{"compound": "HfPt2Se5Te", "space_group": "P3m1", "system": "ε_biax = -1.5% in the (0001) plane", "method": "MS-B86bl", "electronic density of states near the Fermi level (within about 0.2 eV) [states/eV per atom]": 0.120}
{"compound": "Pd5SnPb", "space_group": "P4/mmm", "system": "+1% uniaxial strain along [001]", "method": "DFT-r2SCAN", "electronic density of states near the Fermi level (within about 0.2 eV) [states/eV per atom]": 0.253, "ΔE vs. the undeformed cell [meV atom⁻¹]": 0.452, "uniaxial stress (tension positive) [GPa]": 0.854}
{"compound": "Y2CoPdC", "space_group": "P4/mmm", "system": "ε_biax = -1% in the (001) plane", "method": "DFT (LDA)", "electronic density of states near the Fermi level (within about 0.2 eV) [states/eV per atom]": 0.485}
{"compound": "HfV3", "space_group": "P4/nmm", "method": "DFT-PBEsol", "electronic density of states near the Fermi level (within about 0.2 eV) [states/eV per atom]": 1.512}
{"compound": "ScCuPb", "space_group": "P-62m", "system": "ε_biax = +0.8% in the (10-10) plane", "method": "DFT-PBEsol", "electronic density of states near the Fermi level (within about 0.2 eV) [states/eV per atom]": 0.221, "ΔE vs. the undeformed cell [meV atom⁻¹]": 1.036, "mean in-plane stress σ∥ (positive = tensile) [GPa]": 1.198}
{"compound": "BaAgCu2", "space_group": "R-3m", "method": "vdW-DF-C09", "electronic density of states near the Fermi level (within about 0.2 eV) [states/eV per atom]": 0.432, "average Fermi velocity [10⁵ m/s]": 5.379}
{"compound": "BePb3S4", "space_group": "P-43m", "system": "in the BeCd3S4 lattice", "method": "DFT-r2SCAN", "electronic density of states near the Fermi level (within about 0.2 eV) [states/eV per atom]": 0.201}
{"compound": "Li2LaNi", "space_group": "Cmcm", "system": "in the Mg2LaNi lattice", "method": "BEEF-vdW", "electronic density of states near the Fermi level (within about 0.2 eV) [states/eV per atom]": 0.867}
{"compound": "FeCo3Pd3", "space_group": "Cm", "method": "DFT-r2SCAN", "electronic density of states near the Fermi level (within about 0.2 eV) [states/eV per atom]": 0.706, "DOS spin polarization near EF [%]": -63.86, "highest spin magnetic moment among all atomic sites [μ_B]": 3.175}
{"compound": "Ru3Al2Si", "space_group": "Cmmm", "system": "ε_biax = +3% in the (100) plane", "method": "r²SCAN+rVV10", "electronic density of states near the Fermi level (within about 0.2 eV) [states/eV per atom]": 0.579}
{"compound": "CoCu5Pd3", "space_group": "Imm2", "method": "DFT-r2SCAN", "electronic density of states near the Fermi level (within about 0.2 eV) [states/eV per atom]": 0.431, "DOS spin polarization near EF [%]": -29.05, "highest spin magnetic moment among all atomic sites [μ_B]": 2.166}
{"compound": "rhombohedral bismuth", "system": "shear strain of +2.25% between the [1-100] and [11-20] directions", "method": "BEEF-vdW", "remark": "doubtful: the k-mesh, or the interpolation on it, may be too coarse", "electronic density of states near the Fermi level (within about 0.2 eV) [states/eV per atom]": 0.114}
{"compound": "BaPd2Sb2", "space_group": "I4/mmm", "system": "+3.6% uniaxial strain along [100], other dimensions held", "method": "SCAN", "electronic density of states near the Fermi level (within about 0.2 eV) [states/eV per atom]": 0.420}
{"compound": "TiCo4Pt3", "space_group": "I4/mmm", "system": "P = 9 GPa", "method": "WC", "electronic density of states near the Fermi level (within about 0.2 eV) [states/eV per atom]": 0.990, "DOS spin polarization near EF [%]": -58.53, "highest spin magnetic moment among all atomic sites [μ_B]": 1.312}
{"compound": "Fe4CoNi2", "space_group": "Fmm2", "system": "ε_biax = +1% in the (001) plane", "method": "DFT-HSE06", "electronic density of states near the Fermi level (within about 0.2 eV) [states/eV per atom]": 0.329, "DOS spin polarization near EF [%]": -35.28, "highest spin magnetic moment among all atomic sites [μ_B]": 3.057}
{"compound": "Ca3Ag2Sn", "space_group": "P4/mmm", "system": "on the lattice of Ca3Ag2Ga", "method": "DFT-PBEsol", "electronic density of states near the Fermi level (within about 0.2 eV) [states/eV per atom]": 0.495}
{"compound": "LaCu2Ga", "space_group": "R-3m", "method": "mBEEF", "electronic density of states near the Fermi level (within about 0.2 eV) [states/eV per atom]": 0.700, "average Fermi velocity [10⁵ m/s]": 4.128, "ΔE relative to P63/mmc [meV atom⁻¹]": -2.90}
{"compound": "Ag2CeN2", "space_group": "P-3m1", "system": "ε_biax = +2.4% in the (0001) plane", "method": "DFT (LDA)", "electronic density of states near the Fermi level (within about 0.2 eV) [states/eV per atom]": 0.123}
{"compound": "VMnAl2", "space_group": "P4/mmm", "system": "ε_biax = +3% in the (001) plane", "method": "PBEsol+SOC", "electronic density of states near the Fermi level (within about 0.2 eV) [states/eV per atom]": 0.649, "highest spin magnetic moment among all atomic sites [μ_B]": 2.113, "max. abs. orbital moment on a single atom [μ_B]": 0.030}
{"compound": "TiNiZn5", "space_group": "P4/mmm", "method": "DFT-r2SCAN", "electronic density of states near the Fermi level (within about 0.2 eV) [states/eV per atom]": 0.431}
{"compound": "TaNbInB", "space_group": "P-3m1", "system": "on the lattice of TaNbInC", "method": "DFT-PBEsol", "electronic density of states near the Fermi level (within about 0.2 eV) [states/eV per atom]": 0.227, "Voigt–Reuss–Hill shear modulus [GPa]": 111.7, "Young's modulus E in the Hill approximation [GPa]": 282.2, "c11 [GPa]": 335.8, "c12 [GPa]": 136.4, "c13 [GPa]": 128.9}
{"compound": "FeNiAg2", "space_group": "P4mm", "system": "in the FeNiCu2 lattice", "method": "DFT-r2SCAN", "electronic density of states near the Fermi level (within about 0.2 eV) [states/eV per atom]": 0.495, "average Fermi velocity [10⁵ m/s]": 4.950, "DOS spin polarization near EF [%]": -46.71, "highest spin magnetic moment among all atomic sites [μ_B]": 2.667}
{"compound": "CrRh2Te4", "space_group": "C2/m", "system": "-2% biaxial strain in the (100) plane", "method": "DFT-PBEsol", "electronic density of states near the Fermi level (within about 0.2 eV) [states/eV per atom]": 0.686, "DOS spin polarization near EF [%]": -2.66, "highest spin magnetic moment among all atomic sites [μ_B]": 2.589, "ΔE vs. the undeformed cell [meV atom⁻¹]": 6.490, "mean in-plane stress σ∥ (positive = tensile) [GPa]": -2.288}
{"compound": "LuAg5", "space_group": "C2/m", "method": "DFT-PBEsol", "electronic density of states near the Fermi level (within about 0.2 eV) [states/eV per atom]": 0.376, "Voigt–Reuss–Hill shear modulus [GPa]": 28.38, "Young's modulus E in the Hill approximation [GPa]": 78.06, "Hill-averaged Poisson ratio": 0.375, "vL (polycrystal) [km/s]": 3.594, "speed of sound (shear waves, polycrystal) [km/s]": 1.607}